Simulation summary

At the PBEsol level, AgAlSiO4 (space group I-4) shows a polarization-averaged long-wavelength refractive index of 1.778 and an extraordinary minus ordinary refractive index of -0.037.

According to r²SCAN+D3(BJ), ZnAgPO<sub>4</sub> (space group I-4) (+1.6% (001) biaxial strain) has a static dielectric constant of 6.7.

At the r²SCAN+D3(BJ) level, FrKF2 (space group R-3m) shows a lowest Γ-point phonon frequency excluding acoustic modes (imaginary reported as negative) of 68.83 1/cm, a mean high-frequency relative permittivity of 2.288, a polarization-averaged long-wavelength refractive index of 1.513 and an extraordinary minus ordinary refractive index of -0.033.

At the r²SCAN level, In<sub>4</sub>AgNi (space group P4/mmm) shows a near-Fermi-level density of states (DOS, window half-width ≈ 0.2 eV) of 0.361 states/eV per atom.

At the r²SCAN+D4 level, Sr<sub>3</sub>BaH<sub>4</sub>N<sub>4</sub> (space group Imm2) shows a static dielectric constant of 13.3.

According to PBEsol, BaCaY4O8 (space group F-43m) has a static dielectric constant of 14.6.

According to PBEsol, CsSbS<sub>2</sub> (space group R3m) has a theoretical density of 4.677 g/cm³, an average nearest-neighbor distance ⟨d<sub>NN</sub>⟩ of 2.931 Å, a length of lattice vector a of 4.048 Å, a lattice parameter c of 23.93 Å and a ⟨d⟩ from the Sb site to its 6 NNs of 2.778 Å.

At the HSE06 level, Si<sub>5</sub>C<sub>4</sub>Ge (space group Cm) shows a near-Fermi-level density of states (DOS, window half-width ≈ 0.2 eV) of 0.078 states/eV per atom.

According to HSE06, PdCs<sub>2</sub>H<sub>2</sub> (space group I4/mmm) has a mean atomic volume of 27.8 Å^3/atom.

At the vdW-DF-C09 level, GaRh<sub>2</sub>Mg (space group Fm-3m) shows a near-Fermi-level density of states (DOS, window half-width ≈ 0.2 eV) of 0.297 states/eV per atom and a mean Fermi speed of 7.623 10⁵ m/s.

According to PBEsol, Al<sub>3</sub>BN<sub>2</sub>P<sub>2</sub> (space group P-4m2) (under biaxial strain of +2.4% in the (001) plane, other dimensions fixed) (remark: without LO-TO splitting) has a top zone-centre optical mode of 681 1/cm.

At the HISS level, Hg<sub>4</sub>CdSe<sub>4</sub>Te (space group Cm) shows a theoretical smallest valence-to-conduction band gap at the same k-point of 0.355 eV.

According to r²SCAN, OsAgCsO<sub>4</sub> (space group I-4) (at the lattice parameters of CsNaOsO<sub>4</sub>) has an average nearest-neighbor distance ⟨d<sub>NN</sub>⟩ of 2.056 Å and a ⟨d⟩ from the Ag site to its 4 NNs of 2.320 Å.

According to rVV10, WMoSe3Te (space group P3m1) (remark: without LO-TO splitting) has a top zone-centre optical mode of 307 1/cm.

At the PBEsol level, Cd3ZnSTe3 (space group R3m) (+1.5% biaxial strain in the (11-20) plane) shows an E<sub>strain</sub> of 3.302 meV atom⁻¹ and an average in-plane stress (σ<sub>xx</sub> + σ<sub>yy</sub>)/2 (tensile > 0) of 1.169 GPa.

At the PBEsol level, beta-SbO<sub>2</sub> shows a lowest Γ-point phonon frequency excluding acoustic modes (imaginary reported as negative) of 82.42 1/cm, a κ<sub>l</sub>,avg (300 K) of 8.501 W/(m·K) and an orientation-averaged phonon thermal conductivity at 300 K for isotopically pure material of 8.526 W/(m·K).

At the HSE06 level, tau-AlMn (remark: doubtful) shows a lowest Γ-point phonon frequency excluding acoustic modes (imaginary reported as negative) of 253.8 1/cm.

At the PBEsol level, Zn<sub>3</sub>HgSeTe<sub>2</sub>S (space group Pm) shows a formation energy per atom of -0.44 eV atom⁻¹.

According to TM, PdRbKO<sub>2</sub> (space group C2/m) has a mean atomic volume of 16.9 Å^3/atom.

According to r²SCAN, Hg<sub>6</sub>CdTe<sub>7</sub> (space group R3m) has a formation energy per atom of -0.25 eV atom⁻¹.

At the MACE-MPA-0 (machine-learned potential) level, InBa<sub>5</sub> (space group P4/mmm) (-2.4% (100) biaxial strain) (remark: without LO-TO splitting) shows a top zone-centre optical mode of 87 1/cm.

According to LDA, Rb3P (space group P6/mmm) has a formation energy per atom of -0.16 eV atom⁻¹.

At the HSE06 level, AgYNa<sub>2</sub>I<sub>2</sub>Br<sub>4</sub> (space group P1) (remark: doubtful: the cell and its end members may not have kept one structure) shows an excess enthalpy over a mechanical mixture of R3 Na<sub>2</sub>YAgI<sub>6</sub> and R3 Na<sub>2</sub>YAgBr<sub>6</sub> of -0.631 meV atom⁻¹.

At the SevenNet-0 (machine-learned potential) level, NaCuHgSnSe4 (space group I-4) shows a lowest Γ-point phonon frequency excluding acoustic modes (imaginary reported as negative) of 25.37 1/cm.